Computed values

AsCuGeS (#160), temperature: 300, bands: hse06, doping: 20; r2SCAN's bands fitted to HSE06's (with spin-orbit coupling); band gap (+) or band overlap (−) of the band structure used, in HSE06 with SOC: 0.40 eV
GST124 (#160), (11-20) surface; r2SCAN+D4; specific surface energy: 0.46 J/m^2
Ag₂Cl₄I (#12); r2SCAN+D4; ΔH_f: -0.47 eV atom⁻¹
Co₄O₉Ta₂ (#165); HSE; computed E_g (direct): 3.65 eV